Computed values

| formula | system | functional | remark | coverage-induced shift of the transition-state energy from its clean-surface value, both relative to the gas phase [eV] |
|---|---|---|---|---|
| reaction Ir(MeCp)(cod)* → Ir(MeCp)* + cod* on Ir(211) precovered with 7.7 O per nm² | 1.82 nm² cell, cod: 1,5-cyclooctadiene | optB88-vdW//rev-vdW-DF2 | the same calculation in rev-vdW-DF2 missed its lab check on clean surfaces' barriers; DFT didn't follow the whole path; it binds differently on the clean surface; the clean surface's value is doubtful | 1.86 |